First-principles data

DFT-r2SCAN predicts that GaCd₂CuSe₄ (No. 82) (-3.6% (110) biaxial strain) has a lowest zone-center optical phonon frequency (negative if imaginary) of 42.78 cm-1.
HISS predicts that SrAg₄P₂ (No. 166) has a lowest zone-center optical phonon frequency (negative if imaginary) of 44.99 cm-1.
MACE-MPA-0 (machine-learned potential) predicts that MoMnTa₈ (No. 2) (external pressure of 10 GPa) has a lowest zone-center optical phonon frequency (negative if imaginary) of 107.0 cm-1.
DFT-PBEsol gives NaKInGaF6 (F-43m) (+4.5% shear strain between [001] and [110]) a lowest zone-center optical phonon frequency (negative if imaginary) of -32.55 cm-1.
EAM (force field) gives PtTa (No. 51) (uniaxial [001] strain of -1%) (remark: doubtful: it relaxed to a cell whose proportions differ from the given one's by over 8%) a lowest zone-center optical phonon frequency (negative if imaginary) of -71.61 cm-1.
DFT-PBEsol gives fergusonite NbLaO₄ (No. 15) a lowest zone-center optical phonon frequency (negative if imaginary) of 111.3 cm-1, an average high-frequency dielectric constant of 4.931 and an isotropically averaged refractive index n(λ → ∞) of 2.221. Experimentally, NbLaO4 (C2/c) has a refractive index of 2.077 (fergusonite, single crystal, least principal value).
DFT-PBEsol predicts that Cs₃PS₃ (No. 160) has a lowest zone-center optical phonon frequency (negative if imaginary) of 41.99 cm-1, an average high-frequency dielectric constant of 4.188, an isotropically averaged refractive index n(λ → ∞) of 2.046 and a Δn (ne − no) of -0.082.
PET-MAD-S 1.6 (machine-learned potential) gives HfNb2Mo (Immm) a lowest zone-center optical phonon frequency (negative if imaginary) of 132.1 cm-1.
DFT-PBEsol gives CaCsH₂F (No. 123) a lowest zone-center optical phonon frequency (negative if imaginary) of 90.49 cm-1, an average high-frequency dielectric constant of 3.208, an isotropically averaged refractive index n(λ → ∞) of 1.791 and a Δn (ne − no) of -0.008.
DFT-PBEsol predicts that In₂PdLaSi (No. 44) has a lowest zone-center optical phonon frequency (negative if imaginary) of 36.78 cm-1, an electron-phonon coupling constant λ of 0.283 and an electronic mean free path at T = 300 K of 10.62 nm.
DFT-PBEsol gives ZnSrO₂ (No. 62) (external pressure of 8 GPa) a lowest zone-center optical phonon frequency (negative if imaginary) of 39.72 cm-1.
rVV10 predicts that GeSbTe₃ (No. 11) (external pressure of 1 GPa) has a lowest zone-center optical phonon frequency (negative if imaginary) of 36.30 cm-1.
PET-OMat-S (machine-learned potential) predicts that NiScF₆ (No. 148) has a lowest zone-center optical phonon frequency (negative if imaginary) of 99.04 cm-1.
DFT-PBEsol gives RhLaAsO (No. 129) a lowest zone-center optical phonon frequency (negative if imaginary) of 66.67 cm-1, a phonon-limited in-plane resistivity ρab at 300 K of 39.40 μΩ cm, a c-axis resistivity due to electron-phonon scattering at 300 K of 5228 μΩ cm, an electron-phonon coupling constant λ of 0.466 and an electronic mean free path at T = 300 K of 3.778 nm.
DFT-PBEsol gives CdBa₂H₆ (No. 164) (in the Ba₂MgH₆ lattice) a lowest zone-center optical phonon frequency (negative if imaginary) of 85.16 cm-1.
DFT-PBEsol gives Gd₂Si₂O₇ (No. 12) (+1.5% (100) biaxial strain) a lowest zone-center optical phonon frequency (negative if imaginary) of 77.92 cm-1.